* CuCoO2 delafossite: the RPA on formation and cohesion (on r2SCAN's orbitals) (remark: from ferromagnetic hcp Co) formation energy by the RPA -1.05 eV per atom
* SO2 [Aea2]: the RPA on formation and cohesion (on r2SCAN's orbitals) formation energy by the RPA -1.07 eV per atom, cohesive energy by the RPA 3.62 eV per atom
* TaVO3F4 [Cc]: the RPA on formation and cohesion (on r2SCAN's orbitals) formation energy by the RPA -2.81 eV per atom